GGA-PBEsol predicts that beta-beryllium oxide (biaxially strained by -1% in the (001) plane) has an energy relative to the unstrained structure of 1.995 meV/atom and a half-trace of the in-plane stress tensor (compression negative) of -4.106 GPa.
r²SCAN predicts that an isolated sheet of indium monosulfide (uniaxial strain of +0.8% in the sheet plane, transverse to the shortest primitive vector) has an electron affinity (EA) of 4.44 eV.